| formula | space group | case | functional | formation energy [eV] |
|---|---|---|---|---|
| Ga₂PSb | P1 | neutral V_Ga (site 3 of 4), 32-atom cell, from the pure elements | DFT (PBEsol) | 2.01 |